DFT results

Within DFT-r2SCAN, Na5SnAs3 (P21/c) is found to have an electron effective mass me* at 3° from the (001) normal of 0.16 mₑ and an electron mass transverse to that direction of 0.14 mₑ. monoclinic Li4MnRhO6 (C2) was studied in r2SCAN+U, where its me* along b equals 3.7 mₑ, its electron mass in a direction 5° away from the perpendicular to the b–c plane equals 7.2 mₑ and its electron effective mass at 5° from the c axis equals 18 mₑ. Within r2SCAN+rVV10, tetragonal Ca3CdSe4 (P4/mmm) is found to have an in-plane electron effective mass m*ab of 0.26 mₑ and an electron effective mass along c of 0.23 mₑ. Within DFT-r2SCAN, tetragonal BaLa2PdO5 (P4/mbm) is found to have an in-plane electron effective mass m*ab of 6.1 mₑ and an electron effective mass along c of 17 mₑ. Within DFT-r2SCAN, triclinic In4Sn3O12 (P1) is found to have an effective mass of electrons at an angle of 6° to [10−1] of 0.21 mₑ and an electron mass transverse to that direction of 0.20 mₑ. monoclinic KMgMnCl6 (C2/c) was studied in r2SCAN+U+rVV10, where its me* along b equals 6.2 mₑ, its electron mass in a direction 28° away from the perpendicular to the b–c plane equals 14 mₑ and its effective mass of electrons at an angle of 3° to [10−1] equals 49 mₑ. Within r2SCAN+U+rVV10, RbPbTiCl6 (P1) is found to have an electron effective mass at 17° from the c axis of 6.5 mₑ, a conduction-band effective mass 18° off the ac-plane normal of 12 mₑ and an electron mass in a direction 16° away from the perpendicular to the b–c plane of 20 mₑ. orthorhombic K2LiMgCl5 (Cmc21) was studied in r2SCAN+rVV10, where its electron m* (∥ a) equals 0.39 mₑ, its me* along b equals 0.46 mₑ and its electron effective mass along c equals 0.49 mₑ. V3SeI3Br4 (P1) was studied in r2SCAN+U+rVV10, where its electron effective mass at 19° from the c axis equals 3.2 mₑ, its conduction-band effective mass 19° off the ac-plane normal equals 4.1 mₑ and its electron effective mass me* at 3° from a equals 28 mₑ. lawsonite (CaAl2Si2O7(OH)2·H2O) (Cmcm) was studied in DFT-r2SCAN, where its electron effective mass along c equals 0.46 mₑ, its me* along b equals 0.47 mₑ and its electron m* (∥ a) equals 0.47 mₑ. Within r2SCAN+rVV10, monoclinic Sr3In2As4 (C2/c) is found to have a me* along b of 0.14 mₑ, an electron effective mass me* at 10° from the (001) normal of 0.17 mₑ and an electron effective mass me* at 10° from a of 0.50 mₑ. Within r2SCAN+U+rVV10, monoclinic CsCdMnCl6 (C2) is found to have a me* along b of 5.9 mₑ, a [101]-direction electron mass of 6.1 mₑ and an effective mass of electrons at an angle of 8° to [10−1] of 45 mₑ.